DFT results

Q: What does r2SCAN+rVV10 give for Ge35S65 glass (remark: a learned potential made the glass; its conductivities tend to be high)?
A: The Cahill–Pohl κ_min at 300 K is 0.36 W/mK, the glass-limit thermal conductivity from Cahill's formula for T ≫ Θ_D is 0.37 W/mK, the longitudinal acoustic (LA) sound velocity v_LA is 2.88 km s⁻¹ and the transverse speed of sound is 1.63 km s⁻¹.

Task: estimate the r2SCAN+rVV10 result for ZrO2-La2O3-HfO2 glass (18.3 mol% La2O3 and 17.8 mol% HfO2, balance ZrO2) (remark: a learned potential made the glass; this method failed its lab check; its conductivities tend to be low).
Answer: k_AF (T = 100 K) 0.436 W/mK, k_AF (T = 150 K) 0.600 W/mK, k_AF (T = 200 K) 0.717 W/mK, k_AF (T = 250 K) 0.797 W/mK, k_AF (T = 400 K) 0.919 W/mK and k_AF (T = 500 K) 0.955 W/mK

Task: estimate the HSE result for a chlorine interstitial in Ta0.2857O0.7143 glass (average over sites) (remark: this method failed its lab check; a learned potential made the glass).
Answer: ε(+1/0) − E_v 2.66 eV, donor ionization energy (+1/0) 2.23 eV, acceptor ionization energy (0/-1) 1.52 eV, E_c − ε(0/-1) 3.36 eV, ε(+1/-1) − E_v 2.09 eV and E_c − ε(+1/-1) 2.80 eV

Task: estimate the r2SCAN+rVV10 result for amorphous As27Ge27S26Se20 (remark: a learned potential made the glass; this method failed its lab check; its conductivities tend to be low).
Answer: κ_AF at 300 K 0.181 W/mK and thermal diffusivity (300 K) 0.125 mm²/s

Q: What does r2SCAN+rVV10 give for amorphous Ge26Se61S13 (remark: a learned potential made the glass)?
A: The specific heat capacity in the harmonic approximation at 100 K is 0.224 J g⁻¹ K⁻¹, the specific heat capacity in the harmonic approximation at 150 K is 0.274 J g⁻¹ K⁻¹, the specific heat capacity in the harmonic approximation at 200 K is 0.301 J g⁻¹ K⁻¹, the specific heat capacity in the harmonic approximation at 250 K is 0.317 J g⁻¹ K⁻¹, the specific heat capacity in the harmonic approximation at 300 K is 0.326 J g⁻¹ K⁻¹ and the specific heat capacity in the harmonic approximation at 400 K is 0.336 J g⁻¹ K⁻¹.

Task: estimate the HSE result for platinum at the silicon position in Si0.3636N0.1818O0.4545 glass (average over sites) (remark: this method failed its lab check in oxides; a learned potential made the glass; HSE06 spreads holes too much in silica).
Answer: effective U for charge state -1 1.48 eV

Task: estimate the r2SCAN+rVV10 result for SiO2-SrO-CaO glass (24 mol% SrO and 16 mol% CaO, balance SiO2) (remark: a learned potential made the glass; this method failed its lab check; its conductivities tend to be low).
Answer: k_AF (T = 100 K) 0.394 W/mK, k_AF (T = 150 K) 0.515 W/mK, k_AF (T = 200 K) 0.595 W/mK, k_AF (T = 250 K) 0.651 W/mK, k_AF (T = 400 K) 0.749 W/mK and k_AF (T = 500 K) 0.784 W/mK

Task: estimate the r2SCAN+rVV10 result for La2O3-doped SiO2 glass (24.2 mol% La2O3) (remark: a learned potential made the glass).
Answer: specific heat capacity in the harmonic approximation at 100 K 0.205 J g⁻¹ K⁻¹, specific heat capacity in the harmonic approximation at 150 K 0.297 J g⁻¹ K⁻¹, specific heat capacity in the harmonic approximation at 200 K 0.369 J g⁻¹ K⁻¹, specific heat capacity in the harmonic approximation at 250 K 0.427 J g⁻¹ K⁻¹, specific heat capacity in the harmonic approximation at 300 K 0.473 J g⁻¹ K⁻¹ and specific heat capacity in the harmonic approximation at 400 K 0.540 J g⁻¹ K⁻¹

Task: estimate the r2SCAN+rVV10 result for SiO2-Li2O-GeO2 glass (20.5 mol% Li2O and 18.1 mol% GeO2, balance SiO2) (remark: a learned potential made the glass).
Answer: material density 2.73 g/cm3

Q: What does HSE give for amorphous Ge29As13Sb13Te45 (remark: a learned potential made the glass)?
A: The calculated gap without tail states is 1.277 eV.

Q: What does HSE give for chlorine at the oxygen position in La0.2Al0.2O0.6 glass (remark: this method missed its lab check; a learned potential made the glass; only 2 of 6 sites gave a value)?
A: The standard deviation over sites of the vertical charge transition level above the VBM, charge 0 to +1 is 0.86 eV.

Q: What does r²SCAN give for amorphous W80N20 (remark: a learned potential made the glass)?
A: The specific heat capacity in the harmonic approximation at 500 K is 0.158 J g⁻¹ K⁻¹ and the specific heat capacity in the harmonic approximation at 600 K is 0.161 J g⁻¹ K⁻¹.